Computed values

DFT (LDA) run on Be₂HgZn₃S₆ (C2), (100) facet, 11.1-Å-thick slab finished: EA = 4.1 eV
BEEF-vdW run on BiIn₂Sb₃Te₉ (Cm), two-dimensional crystal, N = 2 layers finished: EA = 4.9 eV
r2SCAN+D3(BJ)-ATM run on MoSTe (Pmmn), sheet, 2 layers finished: EA = 4.1 eV
DFT-PBEsol run on RbLiSe (P4/nmm), (100) facet, 20.5-Å-thick slab finished: EA = 1.8 eV
HSE12 run on cadmium monoxide (CdO) (P6₃/mmc), (0001) facet, 9.5-Å-thick slab (remark: doubtful: this k-mesh is coarse for a metal) finished: EA = 4.1 eV
DFT-PBEsol run on sodium rhenate(VII) (NaReO₄) (I4₁/a), (001) facet, 11.5-Å-thick slab finished: EA = 4.6 eV
r2SCAN+D3(BJ) run on PdGeSe₄ (P2/m), two-dimensional crystal, N = 2 layers finished: EA = 5.4 eV
DFT-HSE06 run on Cu2FeSnS4 (I-42m), (100) surface, 8.1 Å film (remark: not the ground state; doubtful) finished: EA = 5.6 eV
LAK run on Li₂NiO₂ (P-3m1), (0001) facet, 14.8-Å-thick slab finished: EA = 1.2 eV
DFT-PBEsol run on NaAgC2 (P4/mmm), (110) surface, 15.8 Å film finished: EA = 4.0 eV
r2SCAN+D4 run on Ga₂Si₂O₇ (C2/m), (110) facet, 14.5-Å-thick slab finished: EA = 4.4 eV
DFT-r2SCAN run on CdHg₄Se₃Te₂ (Imm2), (100) facet, 8.9-Å-thick slab finished: EA = 4.6 eV
DFT-r2SCAN run on AlSiP₃ (Pnma), (100) facet, 8.8-Å-thick slab (remark: doubtful: the cells may differ in a second way, such as a distortion that only some of them made, so their differences needn't come from the stated change) finished: EA = 4.3 eV
HISS run on In₂PSb (I-42d), (110) facet, 4.4-Å-thick slab finished: EA = 3.4 eV
DFT-PBEsol run on Tl₂Pb₂Se₃ (C2/m), (110) facet, 8.2-Å-thick slab finished: EA = 3.6 eV
DFT-r2SCAN run on Ge₄Si (C2/m), (100) facet, H-terminated 11.5 Å slab finished: EA = 3.4 eV
DFT-r2SCAN run on yttrium orthotantalate (YTaO₄) (Pmn2₁), (100) facet, 3.5-Å-thick slab finished: EA = 2.0 eV
HSE06+D3(BJ) run on ThOI₂ (R3m), two-dimensional crystal, N = 2 layers finished: EA = 3.9 eV
DFT-PBEsol run on K4HgP2 (R-3m), (11-20) surface, 5.6 Å film finished: EA = 1.5 eV
DFT-r2SCAN run on trimagnesium dibismuthide (Mg₃Bi₂), (0001) thin film, ~14 Å thick finished: EA = 4.6 eV
DFT (LDA) run on In3AsS3 (Cm), (010) surface, 6.1 Å film finished: EA = 4.8 eV
BEEF-vdW run on Bi₅Sb₇ (Cm), (010) facet, 6.6-Å-thick slab finished: EA = 4.5 eV
WC run on Ba₄PbAt₄, (001) thin film, ≈11-Å-thick layer, indices in the ordered crystal's lattice basis finished: EA = 2.9 eV
r2SCAN+D3(BJ) run on AuGaTe₂ (Ibam), two-dimensional crystal, 1-layer-thick film finished: EA = 4.1 eV
HSE12s run on potassium metathioborate (KBS₂) (R-3c), (11-20) facet, 7.8-Å-thick slab finished: EA = 0.9 eV
MGGAC run on BaPtTe (P63/mmc), (11-20) surface, 4.6 Å film finished: EA = 2.7 eV
DFT-HSE06 run on MgCd₂Te₃ (Cc), (010) facet, 13.7-Å-thick slab finished: EA = 3.5 eV
DFT-r2SCAN run on Cs₃H₂F (I4/mmm), (100) facet, 8.7-Å-thick slab finished: EA = 0.5 eV
DFT-PBEsol run on PbSnS2 (Pmmn), (010) surface, 11.7 Å film finished: EA = 3.4 eV
DFT-HSE06 run on HgPH3 (P21/m), sheet, 3 layers finished: EA = 2.6 eV
DFT-r2SCAN run on RhAsS (Pca21), (010) surface, 17.3 Å film finished: EA = 4.6 eV
HSE12 run on SrO₃ (Aea2), (100) facet, 8.8-Å-thick slab finished: EA = 0.7 eV